First-principles data

Mg3NiMn2O6 (P-3m1), double counting: following, kelvin: 600 by PBEsol+DMFT at 600 K, paramagnetic -> Eg (DMFT, paramagnetic) 4.1 eV, maximum single-axis long-lived local moment of the paramagnetic phase from DMFT 4.8 μ_B, largest single-axis instantaneous local moment from dynamical mean-field theory 4.85 μ_B
Ba2FeO4 (P2_1/c), double counting: following, kelvin: 600 by PBEsol+DMFT at 600 K, paramagnetic -> Eg (DMFT, paramagnetic) 0.7 eV, maximum single-axis long-lived local moment of the paramagnetic phase from DMFT 3.7 μ_B, largest single-axis instantaneous local moment from dynamical mean-field theory 3.83 μ_B
chromium(II) chloride (CrCl2) (Pnnm), double counting: following, kelvin: 600 by PBEsol+DMFT at 600 K, paramagnetic -> Eg (DMFT, paramagnetic) 1.6 eV, maximum single-axis long-lived local moment of the paramagnetic phase from DMFT 3.9 μ_B
Na2CoTcO4 (P2/m), double counting: following, kelvin: 600 by PBEsol+DMFT at 600 K, paramagnetic -> Eg (DMFT, paramagnetic) 1.4 eV, maximum single-axis long-lived local moment of the paramagnetic phase from DMFT 2.9 μ_B, largest single-axis instantaneous local moment from dynamical mean-field theory 2.90 μ_B
Na4Fe3O8 (R-3m), double counting: following, kelvin: 600 by PBEsol+DMFT at 600 K, paramagnetic -> Eg (DMFT, paramagnetic) 0.7 eV, maximum single-axis long-lived local moment of the paramagnetic phase from DMFT 3.9 μ_B, largest single-axis instantaneous local moment from dynamical mean-field theory 4.01 μ_B
FeTaV2O8 (P2/m), double counting: following, kelvin: 600 by PBEsol+DMFT at 600 K, paramagnetic -> Eg (DMFT, paramagnetic) 0.4 eV, maximum single-axis long-lived local moment of the paramagnetic phase from DMFT 4.6 μ_B, largest single-axis instantaneous local moment from dynamical mean-field theory 4.66 μ_B
CoNbI6 (R3), double counting: following, kelvin: 600 by PBEsol+DMFT at 600 K, paramagnetic -> Eg (DMFT, paramagnetic) 0.8 eV, maximum single-axis long-lived local moment of the paramagnetic phase from DMFT 1.8 μ_B, largest single-axis instantaneous local moment from dynamical mean-field theory 1.89 μ_B
LiNiFe4O8 (C2/m), double counting: following, kelvin: 600 by PBEsol+DMFT at 600 K, paramagnetic -> Eg (DMFT, paramagnetic) 0.0 eV, maximum single-axis long-lived local moment of the paramagnetic phase from DMFT 4.6 μ_B, largest single-axis instantaneous local moment from dynamical mean-field theory 4.65 μ_B
Cr2SeS2 (P-1), double counting: following, kelvin: 600 by PBEsol+DMFT at 600 K, paramagnetic -> Eg (DMFT, paramagnetic) 0.6 eV, maximum single-axis long-lived local moment of the paramagnetic phase from DMFT 3.1 μ_B, largest single-axis instantaneous local moment from dynamical mean-field theory 3.33 μ_B
Sr2MgMn2P2O2 (I4/mmm), double counting: following, kelvin: 600 by PBEsol+DMFT at 600 K, paramagnetic -> Eg (DMFT, paramagnetic) 0.9 eV, maximum single-axis long-lived local moment of the paramagnetic phase from DMFT 4.4 μ_B, largest single-axis instantaneous local moment from dynamical mean-field theory 4.48 μ_B
Na2MnTcO4 (P2/m), double counting: following, kelvin: 600 by PBEsol+DMFT at 600 K, paramagnetic -> Eg (DMFT, paramagnetic) 1.6 eV, maximum single-axis long-lived local moment of the paramagnetic phase from DMFT 4.8 μ_B, largest single-axis instantaneous local moment from dynamical mean-field theory 4.83 μ_B
CrCO3 (C2/m), double counting: following, kelvin: 600 by PBEsol+DMFT at 600 K, paramagnetic -> Eg (DMFT, paramagnetic) 2.9 eV, maximum single-axis long-lived local moment of the paramagnetic phase from DMFT 3.9 μ_B, largest single-axis instantaneous local moment from dynamical mean-field theory 3.98 μ_B